First-principles data

r²SCAN run on In4N2PAs (R3m, no. 160), S incorporated on the N sublattice (S(N)) (site 2 of 2), on 1 of 8 sublattice sites finished: density of states within about 0.4 eV of the Fermi energy = 0.098 states/eV per atom
SCAN run on AlCo2Si2 (C2/m, no. 12) finished: density of states within about 0.4 eV of the Fermi energy = 0.319 states/eV per atom
r²SCAN run on Cu2NiPt (I-4m2, no. 119) (remark: doubtful: a missing or small moment may come from starting with too little spin, or none) finished: density of states within about 0.4 eV of the Fermi energy = 1.123 states/eV per atom
GGA-PBEsol run on Ba8Sb5Te (I-4, no. 82), neutral Ba monovacancy (V(Ba)) (site 1 of 2), cell size N_atoms = 28 finished: density of states within about 0.4 eV of the Fermi energy = 0.818 states/eV per atom
r2SCAN+rVV10 run on Al3Co4Ti2 (P-3m1, no. 164), neutral Co monovacancy (V(Co)) (14-fold site), cell size N_atoms = 36 finished: density of states within about 0.4 eV of the Fermi energy = 0.445 states/eV per atom, spin polarisation in the vicinity of the Fermi level = 25.61 %, total spin magnetic moment of the cell = 14.07 μB, maximum local spin moment = 1.346 μB
GGA-PBEsol run on AlLaGe2 (P-3m1, no. 164) finished: density of states within about 0.4 eV of the Fermi energy = 0.363 states/eV per atom, G_Hill = 28.27 GPa, modulus of elasticity (Hill average) = 75.12 GPa, c11 = 103.7 GPa, c12 = 66.81 GPa, c13 = 49.77 GPa
r²SCAN run on Sc3C2 (R-3c, no. 167), Lu incorporated on the Sc sublattice (Lu(Sc)), on 1 of 18 sublattice sites (remark: doubtful: the cells may differ in a second way, such as a distortion that only some of them made, so their differences needn't come from the stated change) finished: density of states within about 0.4 eV of the Fermi energy = 0.592 states/eV per atom
HSE run on Ga2Ti6N (P4/mmm, no. 123), neutral Ga monovacancy (V(Ga)), cell size N_atoms = 36 finished: density of states within about 0.4 eV of the Fermi energy = 0.656 states/eV per atom
r²SCAN run on Sn3Au2Pt (R-3c, no. 167), Ge incorporated on the Sn sublattice (Ge(Sn)), on 1 of 12 sublattice sites finished: density of states within about 0.4 eV of the Fermi energy = 0.346 states/eV per atom
r²SCAN run on La3IrNi2Sn3 (P31m), neutral Ir-on-La antisite, 27-atom cell finished: density of states within about 0.4 eV of the Fermi energy = 0.519 states/eV per atom
r²SCAN run on In3Ir5 (Cmmm, no. 65), neutral Ir monovacancy (V(Ir)) (site 2 of 3), cell size N_atoms = 32 finished: density of states within about 0.4 eV of the Fermi energy = 0.807 states/eV per atom
GGA-PBEsol run on Ti4CaO8 (R-3m, no. 166), neutral O monovacancy (V(O)) (site 1 of 2), cell size N_atoms = 26 finished: density of states within about 0.4 eV of the Fermi energy = 0.617 states/eV per atom
HSE12 run on PtRhYSi2 (I-4m2, no. 119), neutral Si-on-Rh antisite defect (Si(Rh)), cell size N_atoms = 25 finished: density of states within about 0.4 eV of the Fermi energy = 0.318 states/eV per atom
r²SCAN run on YOs3B2 (P6/mmm) finished: density of states within about 0.4 eV of the Fermi energy = 0.575 states/eV per atom
r2SCAN+D3(BJ) run on ZnPd9Nb2 (P4/mmm, no. 123) (remark: doubtful: the average over energy may be far from the value at the Fermi level itself, and can even change the other way) finished: density of states within about 0.4 eV of the Fermi energy = 0.521 states/eV per atom
r²SCAN run on Pt2Mo5Nb (P-4m2, no. 115), neutral Nb monovacancy (V(Nb)), cell size N_atoms = 32 finished: density of states within about 0.4 eV of the Fermi energy = 0.961 states/eV per atom
HSE run on ScBaB2O6 (R-3, no. 148), C incorporated on the B sublattice (C(B)), on 1 of 8 sublattice sites finished: density of states within about 0.4 eV of the Fermi energy = 0.280 states/eV per atom
r2SCAN+SOC run on ordered Sn0.5Si1.5GeC (P3m1, no. 156), In incorporated on the Si sublattice (In(Si)) (next to 3 C and 1 Ge), on 1 of 12 sublattice sites finished: density of states within about 0.4 eV of the Fermi energy = 0.075 states/eV per atom
HSEsol run on Sn7Pd5 (I4mm, no. 107), In incorporated on the Sn sublattice (In(Sn)) (site 2 of 3), on 1 of 21 sublattice sites finished: density of states within about 0.4 eV of the Fermi energy = 0.273 states/eV per atom
GGA-PBEsol run on tetrataenite (FeNi), Mn incorporated on the Fe sublattice (Mn(Fe)), on 1 of 16 sublattice sites finished: density of states within about 0.4 eV of the Fermi energy = 0.907 states/eV per atom, spin polarisation in the vicinity of the Fermi level = -10.85 %, total spin magnetic moment of the cell = 49.84 μB, maximum local spin moment = 2.581 μB
BEEF-vdW run on AlB2-type YSi2, Pd incorporated on the Si sublattice (Pd(Si)), on 1 of 16 sublattice sites finished: density of states within about 0.4 eV of the Fermi energy = 0.424 states/eV per atom
r²SCAN run on Ni7Ca3B2 (C2/m, no. 12), Ag incorporated on the Ni sublattice (Ag(Ni)) (12-fold site), on 1 of 21 sublattice sites finished: density of states within about 0.4 eV of the Fermi energy = 0.366 states/eV per atom
r2SCAN+rVV10 run on CoNb2Si2 (C2/m, no. 12), Al incorporated on the Co sublattice (Al(Co)), on 1 of 6 sublattice sites finished: density of states within about 0.4 eV of the Fermi energy = 0.471 states/eV per atom
r2SCAN+rVV10 run on CsCl-type CoSi, Ti incorporated on the Co sublattice (Ti(Co)), dopant: Ti, 25% finished: density of states within about 0.4 eV of the Fermi energy = 0.523 states/eV per atom, spin polarisation in the vicinity of the Fermi level = -27.60 %, total spin magnetic moment of the cell = 1.691 μB, maximum local spin moment = 0.703 μB
r2SCAN+SOC run on Ga3Ca5 (Fmmm, no. 69), Sr incorporated on the Ca sublattice (Sr(Ca)) (4-fold site), on 1 of 20 sublattice sites finished: density of states within about 0.4 eV of the Fermi energy = 0.727 states/eV per atom
HSE run on Mo4V3Ta (Pmmm, no. 47), W incorporated on the vanadium sublattice (W(V)) (site 1 of 2), on 1 of 12 sublattice sites finished: density of states within about 0.4 eV of the Fermi energy = 0.620 states/eV per atom
AM05 run on TaNi2Zn (P4/mmm) finished: density of states within about 0.4 eV of the Fermi energy = 0.613 states/eV per atom
HSE run on PtCu3 (Pm-3m), Na substituting for Pt, 12.5% Na finished: density of states within about 0.4 eV of the Fermi energy = 0.207 states/eV per atom
r2SCAN+SOC run on Sc5Ge3 (P63/mcm, no. 193) finished: density of states within about 0.4 eV of the Fermi energy = 0.577 states/eV per atom
rev-vdW-DF2 run on Sc3Rh2PdGa3 (P31m), neutral Ga vacancy, 27-atom cell finished: density of states within about 0.4 eV of the Fermi energy = 0.643 states/eV per atom
HSE03+SOC run on FeB-type TiSi (Pnma) finished: density of states within about 0.4 eV of the Fermi energy = 0.294 states/eV per atom
r2SCAN+SOC run on AlZnMg6 (P-6m2, no. 187), Ge incorporated on the Al sublattice (Ge(Al)), on 1 of 6 sublattice sites finished: density of states within about 0.4 eV of the Fermi energy = 0.346 states/eV per atom